Simulation summary

Within r2SCAN, Y3ScIn2N6 (No. 47) is found to have a lattice constant a of 3.381 Å, a lattice constant b of 4.758 Å, a lattice constant c of 10.12 Å, a density of 6.379 g/cm³ and a mean distance to the nearest neighbour of 2.364 Å.

Mn6O7F5 (No. 8) was studied in PBE+U, where its lattice constant a equals 9.380 Å, its lattice constant b equals 6.262 Å, its lattice constant c equals 8.029 Å and its β of the conventional cell equals 117.8 °.

Within PBE+U, NaYVO4 (Pbcm) is found to have a lattice constant a of 11.91 Å, a lattice constant b of 5.503 Å and a lattice constant c of 5.372 Å.

ScAu2CrO4 (P-3m1) was studied in PBE, where its lattice constant a equals 3.158 Å, its lattice constant c equals 12.26 Å, its density equals 8.704 g/cm³ and its mean distance to the nearest neighbour equals 2.067 Å.

Within r2SCAN, Pb2CO3Br2 (P4/mbm) (at 2.5 GPa) is found to have a lattice constant a of 8.227 Å, a lattice constant c of 9.000 Å, a density of 6.916 g/cm³, a mean distance to the nearest neighbour of 2.013 Å, a shortest distance from Br to its first shell of neighbours of 3.098 Å and a longest distance from Br to its first shell of neighbours of 3.949 Å. When Pb2CO3Br2 (phase not stated) at ambient pressure is measured, the density is 6.55 g/cm³ (single crystal, 288 K, synthetic tetragonal crystals, specific gravity). When Pb2CO3Br2 (phosgenite type, P4/mbm) at ambient pressure is measured, a = 8.354, c = 9.074 Å.

GaScO3 (No. 161) (uniaxial strain ∥ [11-20]: -1.6%) was studied in PBE, where its lattice constant a equals 5.237 Å, its lattice constant c equals 14.02 Å, its density equals 4.926 g/cm³, its mean distance to the nearest neighbour equals 1.972 Å, its shortest distance from O to its first shell of neighbours equals 1.943 Å and its longest distance from O to its first shell of neighbours equals 2.198 Å.

Within PBE, Mo3Ni2C (No. 213) is found to have a lattice constant a of 6.679 Å.

PbZnS2 (No. 187) was studied in rVV10, where its lattice constant a equals 3.930 Å, its lattice constant c equals 16.92 Å, its density equals 4.940 g/cm³ and its mean distance to the nearest neighbour equals 2.497 Å.